DFT results

According to ωB97X-D3(BJ) (ωB97X-V for some structures), the gas-phase oxidative addition MoCp(CO)(NO) + HCl → MoHCpCl(CO)(NO) has an entropy of activation at 298 K with respect to the free reactants (singlet channel, 1 bar standard state) of -134.1 J/(mol K) and a ΔE_ZPE (singlet TS minus separated reactants) of 3.2 kJ mol⁻¹.
According to ωB97X-D3(BJ), the gas-phase ligand exchange SiH(CH3)3 + SiH2Cl2 → SiHCl(CH3)2 + SiH2ClCH3 has an entropy of activation at 298 K with respect to the free reactants (singlet channel, 1 bar standard state) of -179.8 J/(mol K) and a ΔE_ZPE (singlet TS minus separated reactants) of 7.1 kJ mol⁻¹.
According to ωB97X-D3(BJ), the gas-phase reaction Si(CH3)3(OCH3) + Si(OH)(NH2)3 → Si(CH3)3(OSi(NH2)3) + CH3OH (second reactant: a molecular model of a silanol on nitride; surface modeled: silicon nitride) has an entropy of activation at 298 K with respect to the free reactants (singlet channel, 1 bar standard state) of -205.5 J/(mol K) and a ΔE_ZPE (singlet TS minus separated reactants) of 1.7 kJ mol⁻¹.
According to ωB97X-D3(BJ), the gas-phase reaction Ru(EtCp)(dmpd) + Si(OH)4 → Ru(OSi(OH)3)(dmpd) + EtCpH (second reactant: a molecular model of a silanol, in a model with no Si-H; surface modeled: silica; EtCpH: 1-ethylcyclopentadiene, dmpd: 2,4-dimethylpentadienyl) has an entropy of activation at 298 K with respect to the free reactants (singlet channel, 1 bar standard state) of -182.9 J/(mol K) and a ΔE_ZPE (singlet TS minus separated reactants) of -9.7 kJ mol⁻¹.
According to ωB97X-D3(BJ), the gas-phase protolysis MoH2Cp2 + HCOOH → MoH2(HCOO)Cp + CpH has an entropy of activation at 298 K with respect to the free reactants (singlet channel, 1 bar standard state) of -166.9 J/(mol K) and a ΔE_ZPE (singlet TS minus separated reactants) of 1.6 kJ mol⁻¹.
According to ωB97X-D3(BJ), the gas-phase reaction Al(CH3)3 + cyclo[NHSiH2NHSiH2] → Al(NHSiH2NHSiH2CH3)(CH3)2 (second reactant: a molecular model of a silazane ring of two Si; surface modeled: silicon nitride) (remark: a structure keeps a stray imaginary mode) has an entropy of activation at 298 K with respect to the free reactants (singlet channel, 1 bar standard state) of -195.4 J/(mol K) and a ΔE_ZPE (singlet TS minus separated reactants) of 12.8 kJ mol⁻¹.
At the ωB97X-D3(BJ) level, the gas-phase silylation reaction SiH3N(CH3)2 + SiH4 → CH3N(CH3)SiH2SiH3 + H2 shows an entropy of activation at 298 K with respect to the free reactants (singlet channel, 1 bar standard state) of -151.7 J/(mol K) and a ΔE_ZPE (singlet TS minus separated reactants) of 3.2 kJ mol⁻¹.
According to ωB97X-D3(BJ), the gas-phase reaction BCl3 + HN(CH3)2 → BCl2N(CH3)2 + HCl has an entropy of activation at 298 K with respect to the free reactants (singlet channel, 1 bar standard state) of -164.3 J/(mol K) and a ΔE_ZPE (singlet TS minus separated reactants) of -3.1 kJ mol⁻¹.